Compound	Case	Method	Remark	min. harmonic freq. in the band [1/cm]	Maximum harmonic wavenumber among the band's modes [1/cm]
otherwise H-covered Si(001)-2×1	band of the rock of CH3 bonded to Si (mixed with the wag of SiH2 bonded to C and Ge; the higher in wavenumber of 2 such; 2 modes per cell) at the reacting site after the step SiH3CH3(g) → SiH2CH3* + H* (at the two atoms of one dimer (bare Ge and bare Ge)), 2.4 nm² cell	r²SCAN+rVV10	the product may have lower forms	860	882